## InAs, (110) film, ~11 Å thick
DFT-PBE results
electron affinity: 4.16 eV